{"formula": "GaN(000-1) surface with hydrogen adatoms", "case": "reaction InCH3(g) + H* → InH(CH3)* (insertion in a surface bond) at a surface N atom, H on three top atoms in four, 1.05 nm² cell", "xc": "transition-state theory on rev-vdW-DF2//r²SCAN+rVV10", "remark": "not checked against measurements", "log rate (base 10, s⁻¹ per free site) with the gas at 1 Torr as the initial state, at 700 °C": 0.2, "log rate (base 10, s⁻¹ per free site) with the gas at 1 Torr as the initial state, at 900 °C": 0.7, "log rate (base 10, s⁻¹ per free site) with the gas at 1 Torr as the initial state, at 1100 °C": 1.0, "log10 k (s⁻¹) for barrier crossing from the adsorbed state, 700 °C": 6.0, "log10 k (s⁻¹) for barrier crossing from the adsorbed state, 900 °C": 7.3, "log10 k (s⁻¹) for barrier crossing from the adsorbed state, 1100 °C": 8.2}
{"formula": "low-cristobalite SiO2(101) carrying 4.9 single (Q³) SiOH groups per 100 Å²", "case": "reaction O-Mg(C5H5)* + H2 → O-MgH* + CpH (co-reactant's ligand exchange; following O-H* + MgCp2 → O-Mg(C5H5)* + CpH; the grafted Mg is bonded to one O and one OH of the surface), 1.63 nm² cell", "xc": "transition-state theory on HSE06-D3(BJ)//r²SCAN+rVV10 with a ωB97M-V cluster correction", "remark": "r2SCAN+rVV10 missed its lab check on barriers", "lg(r/s⁻¹) per vacant site for reaction from the gas phase at 100 °C and 1 Torr": -13.4, "lg(r/s⁻¹) per vacant site for reaction from the gas phase at 200 °C and 1 Torr": -9.8, "lg(r/s⁻¹) per vacant site for reaction from the gas phase at 300 °C and 1 Torr": -7.5, "lg(r/s⁻¹) per vacant site for reaction from the gas phase at 400 °C and 1 Torr": -5.8}
{"formula": "clean Ge(111)-2x2, adatom model", "case": "reaction SiH3CH3(g) → SiH3* + CH3* (dissociative adsorption; SiH3 goes to the Ge rest atom and CH3 to the Ge adatom) at an adatom and the nearest rest atom (bare Ge and bare Ge), 1.66 nm² cell", "xc": "transition-state theory on r²SCAN+rVV10", "remark": "this method missed its lab check on barriers", "log rate (base 10, s⁻¹ per free site) with the gas at 1 Torr as the initial state, at 300 °C": -10.3, "log rate (base 10, s⁻¹ per free site) with the gas at 1 Torr as the initial state, at 400 °C": -8.5, "log rate (base 10, s⁻¹ per free site) with the gas at 1 Torr as the initial state, at 500 °C": -7.2, "log10 k (s⁻¹) for barrier crossing from the adsorbed state, 300 °C": -3.0, "log10 k (s⁻¹) for barrier crossing from the adsorbed state, 400 °C": -1.0, "log10 k (s⁻¹) for barrier crossing from the adsorbed state, 500 °C": 0.5}
{"formula": "clean InSb(110)", "case": "reaction Ga(CH3)3(g) → Ga(CH3)2* + CH3* (dissociative adsorption; Ga(CH3)2 goes to the Sb atom and CH3 to the In atom) at two bonded surface atoms (bare In and bare Sb), 1.80 nm² cell", "xc": "transition-state theory on rev-vdW-DF2//r²SCAN+rVV10", "remark": "r2SCAN+rVV10 missed its lab check on barriers", "log rate (base 10, s⁻¹ per free site) with the gas at 1 Torr as the initial state, at 300 °C": 0.8, "log rate (base 10, s⁻¹ per free site) with the gas at 1 Torr as the initial state, at 400 °C": 0.6, "log rate (base 10, s⁻¹ per free site) with the gas at 1 Torr as the initial state, at 500 °C": 0.5, "log10 k (s⁻¹) for barrier crossing from the adsorbed state, 300 °C": 9.4, "log10 k (s⁻¹) for barrier crossing from the adsorbed state, 400 °C": 9.8, "log10 k (s⁻¹) for barrier crossing from the adsorbed state, 500 °C": 10.1}